Computed values

Calculations on the asymmetric 90° grain boundary (0 0 -1)/(2 -1 0) in D022 Al3Ti with r²SCAN + Landauer transport (remark: this method missed its lab check on pure metals' clean boundaries) yield an AR of 3.06 fΩ m², a mean electron reflectance with the (0 0 -1) grain as the incident side of 59.8 %, a mean electron reflectance with the (2 -1 0) grain as the incident side of 62.1 % and a Landauer conductance per unit cross-sectional area of 0.1990 ×10¹⁵ S/m².
Calculations on bcc-W(110)/F/bcc-W(110) with an interfacial F areal density of 12.3 nm⁻² (sequence from the lowest layer up, close-packed atomic rows parallel to each other) with PBEsol + Landauer transport (remark: the same calculation in r2SCAN missed its lab check on sharp joins of pure metals; an idealized interface) yield an AR of 2.75 fΩ m², a mean electron reflectance of 71.0 % and a Landauer conductance per unit cross-sectional area of 0.2582 ×10¹⁵ S/m².
With PBEsol + Landauer transport, we obtain for the fcc Cu(111) / C40 VSi2(0001) junction (listed from the bottom up, matched at 3:1 surface cells, strained by up to 1.7%, close-packed rows parallel) (remark: the same calculation in r2SCAN missed its lab check on sharp joins of pure metals; an idealized interface; its magnetic state is unsure) an AR of 3.02 fΩ m², an average electron reflection coefficient, incident from the bottom Cu of 80.6 %, a mean interface reflection probability for electrons from the upper VSi2 of 50.4 % and a Landauer conductance per unit cross-sectional area of 0.2171 ×10¹⁵ S/m².
With r²SCAN + Landauer transport, we obtain for the (31-43) twin boundary in hexagonal close-packed osmium (remark: this method missed its lab check) an AR of 0.929 fΩ m², a mean electron reflectance of 55.0 % and a Landauer conductance per unit cross-sectional area of 0.5920 ×10¹⁵ S/m².